DFT results

[DFT (r2SCAN)] Al4InGa3N8 (space group Cm): excess enthalpy over a mechanical mixture of P3m1 AlGaN₂ and P3m1 AlInN₂ = 10.25 meV atom⁻¹